First-principles data

- wurtzite GaN (P63mc), interstitial Co, net spin 3 μB at charge +2 and 2 μB at charge +1: DFT-r2SCAN ΔQ (+2/+1) 1.49 amu^½ Å, maximum atomic displacement between charge states +2 and +1 0.07 angstrom
- non-crystalline In–Ga–Zn oxide with [In]:[Ga]:[Zn] = 1:3:2, O atom (bonded to 2 Ga and 2 Zn; 3.21 Å from the defect) at an O vacancy (charge 0; the missing O was bonded to 1 In, 1 Ga and 2 Zn; nearest metals Ga at 1.4 Å, Zn at 1.4 Å, In at 2.5 Å, Zn at 2.7 Å and Zn at 3.4 Å): HSE06 on r²SCAN geometries (remark: such values missed their lab check; a learned potential made the glass) ¹⁷O C_Q -2.76 MHz
- first transition state in the aqueous cleavage of the Si-N bond of SiH2(NH2)-NHSiH3 (a cluster model of hydrogen-rich nitride or polysilazane) by HF2⁻, 3 further explicit waters, etchant at 1 mol/L, associative path; at this point: Si-F forms: B3LYP-D4/C-PCM silicon–nitrogen separation along the bond to the leaving group 1.706 angstrom, magnitude of the imaginary vibrational frequency 96 1/cm, interatomic distance r(Si-F) for the developing bond 2.470 angstrom, forming bond–leaving group bond angle 77 deg
- wurtzite-type ZnO with magnesium substituted on 50% of the cation sites, (0001) film, -3% biaxial strain, Zn24Mg24O48 SQS cell, homogeneous polarization switching via the h-BN-like structure: DFT (LDA) (remark: not checked against measurements) transition-state energy for polarization switching, relative to the initial polar state 368.0 meV per formula unit, relative energy of the reversed state (initial state = 0, dopants not redistributed) -0.1 meV per formula unit
- O vacancy in a-In2O3, EF at CBM, ½O2 as reference state, 180-atom structure no. 7: DFT-r2SCAN (remark: a learned potential made the glass; not checked against measurements) minimum formation energy among the sites for charge +2 0.91 eV, minimum formation energy among the sites for charge 0 1.92 eV
- Zr-Al compound Zr4Al3 (P6/mmm, no. 191), off-center Cl on the Zr site, zirconium site at Wyckoff position 2e: DFT-PBEsol (remark: not checked against measurements) defect formation energy relative to the lowest-energy Cl site at the Zr-rich limit where a native defect becomes spontaneous 1.76 eV, defect formation energy relative to the lowest-energy Cl site at the Al-rich limit where a native defect becomes spontaneous 0.00 eV, formation energy relative to the most stable Cl site, at the midpoint of the chemical potential range 0.37 eV
- Co substituting for Mo at the (112)[1-10] symmetric tilt grain boundary in C11b MoSi2, one solute atom per 0.82 nm²: DFT-r2SCAN (remark: not checked against measurements) free-surface minus interface segregation energy per solute atom (Rice-Wang, negative = embrittling), with the solute at its as-cleaved surface site -1.40 eV, ΔW_sep (solute at its as-cleaved surface site) -0.27 J/m², free-surface segregation energy ΔE_seg^FS in MoSi2, relative to the solute on a substitutional bulk site, with the solute where cleavage leaves it (negative = segregation favored) -1.97 eV
- interstitial N in a stack of monoclinic HfO2(001) sandwiched between TaN(001) electrodes, interface 1, 2.2 Å from the electrode's surface plane, 7.5×10¹³ /cm²: DFT-HSE06 (remark: one site in one model; includes another atom's leaving its site; includes a wider rearrangement of the stack; not checked against measurements) formation energy with the electron reservoir at the electrode Fermi level and N2 molecules as the atomic reservoir -3.66 eV
- lutetium iridium boride LuIr3B2 (P6/mmm, no. 191), relaxed using the r2SCAN functional: r²SCAN + spin-orbit coupling ballistic conductance per unit area across the (0001) plane 0.631 ×10¹⁵ S/m², ballistic conductance per unit area across the (10-10) plane 0.319 ×10¹⁵ S/m², ballistic conductance per unit area across the (11-20) plane 0.319 ×10¹⁵ S/m², ballistic conductance per unit area across the (10-11) plane 0.572 ×10¹⁵ S/m²
- gaseous SnCp⁻, triplet, rearranged, anion of: (cyclopentadienyl)tin: ωB97X-D3(BJ) smallest Sn–C separation 2.443 angstrom
- SrTiO3 (perovskite, 8 f.u. cell, 4 Ca in place of Sr), one quasi-random cell, (001) film clamped to the lattice of SrRuO3, space group Pm, pseudocubic axes a ≤ b, single domain at 0 K and fixed strain: DFT (LDA) (remark: the same calculation in r2SCAN+rVV10 missed its lab check; the perovskite cell's tilts and polarity may come from its cation order; for one orientation of the dopants; the cell is polar, so this may be a frozen ferroelectric's response; omits the quantum motion that keeps real SrTiO3 non-polar) cross-plane relative permittivity εr from the D–E chord between ±1 MV/cm 81.1, through-thickness polarization induced by a 1 MV/cm field 7.09 μC/cm2, dielectric energy storage density under a field of 1 MV/cm perpendicular to the film 3.54 J/cm³
- O-site N dopant in amorphous InGaZnO (In/Ga/Zn = 1/1/2), site mean: DFT-HSE06 (remark: a learned potential made the glass; not checked against measurements, and a related check on crystals missed) energy of reaction of ½N2 with the oxygen vacancy of charge 0 to give a filled site of charge -1 (Fermi level at the bottom of the conduction band, negative if energetically favourable) 0.27 eV, energy of reaction of ½N2 with the oxygen vacancy of charge +2 to give a filled site of charge -1 (Fermi level at the bottom of the conduction band, negative if energetically favourable) -0.21 eV
- V_O with added H near the a-Al2O3/a-InGa3Zn2O8 interface, 0.8 Å into the a-InGa3Zn2O8 from interface 2: DFT-HSE06 (remark: one site in one model; one charge is only metastable; the passivant doesn't stay bonded at the defect; includes a wider rearrangement of the stack; this method missed its lab check) ε(+3/+2) − E_VBM, a-InGa3Zn2O8 4.92 eV
- clean Mo(110), C atom (in C4O4W; bonded to O and W) of the adsorbed product of the step W(CO)5* → W(CO)4* + CO* (earlier: W(CO)6 dissociates at its bond to CO), areal coverage of 0.89 per square nanometer: r²SCAN+rVV10 (remark: the product may have lower forms) d(C–O) 1.14 angstrom, d(C–W) 2.05 angstrom, z coordinate relative to the highest non-hydrogen atom of the slab without adsorbate 3.9 angstrom
- clean (100) surface of MgO, O atom (bonded to H and C, and to Mg of the surface; donating an H bond to O) of intact adsorbed MeOH, areal coverage of 0.71 per square nanometer: r²SCAN on r²SCAN+rVV10 geometries ground-state QTAIM charge of O -1.26 e, q_Bader(O) with the core hole (hole charge included) -0.74 e, gain in QTAIM electron population of the adsorbate due to the core hole (exaggerates the charge transfer) 0.16
- amorphous InGaZnO4 (cooled at 3 K/ps), Zn atom (bonded to 5 O; 2.27 Å from the defect) at interstitial H (charge +1; as a hydroxyl; nearest metals Zn at 2.3 Å, In at 2.7 Å, In at 2.7 Å, In at 2.8 Å and Zn at 3.0 Å): LAK on r²SCAN geometries (remark: such values missed their lab check; a learned potential made the glass) ⁶⁷Zn C_Q -19.8 MHz